Computed values

The reaction Si-O + NH3 → Si-NH2 + H-O of one molecule with one Si-O bond in amorphous Hf2Si2O5N2 (at one 1.61 Å bond picked for a low transition state, with the attacked Si bonded to 3 O and 1 N, and the leaving O to 1 Si and 1 Hf at an angle of 166° to the bond) was studied in r2SCAN+rVV10 (remark: a learned potential made the glass; other bonds change too; the highest of 2 saddles; the attacked bond doesn't fully break; a higher saddle may lie on the way), where its ZPE correction to the TS energy (relative to the gas-phase molecule and the empty glass) equals 0.08 eV. The reaction Ca-O + NH3 → Ca-NH2 + H-O of one molecule with one Ca-O bond in amorphous CaMgSi2O6 (at one 2.31 Å bond picked for a low transition state and for a low product, with the attacked Ca bonded to 6 O, and the leaving O to 1 Si and 2 Ca at angles of 108° and 132° to the bond) was studied in r2SCAN+rVV10 (remark: a learned potential made the glass; other bonds change too; the attacked bond doesn't fully break), where its ZPE correction to the TS energy (relative to the gas-phase molecule and the empty glass) equals 0.05 eV and its ΔZPE of reaction (vs. free molecule + bare glass) equals 0.06 eV. Within r2SCAN+rVV10, the reaction Y-O + NH3 → Y-NH2 + H-O of one molecule with one Y-O bond in a-Y2O3 (one scissile bond of 2.12 Å picked for a low-energy TS, attacked Y centre bearing 5 O, departing O bearing 4 Y at 96°, 98° and 160° to the scissile bond) (remark: a learned potential made the glass; other bonds change too; the attacked bond doesn't fully break) is found to have a ZPE correction to the TS energy (relative to the gas-phase molecule and the empty glass) of -0.02 eV and a ΔZPE of reaction (vs. free molecule + bare glass) of 0.10 eV. Within r2SCAN+rVV10, the reaction Te-O + H2O → Te-OH + H-O of one molecule with one Te-O bond in a-TeO2 (single typical site: bond length 2.13 Å, Te under attack with 4 O neighbors, departing O with 2 Te neighbors and a bond angle of 132°) (remark: a learned potential made the glass) is found to have a ZPE correction to the TS energy (relative to the gas-phase molecule and the empty glass) of 0.01 eV.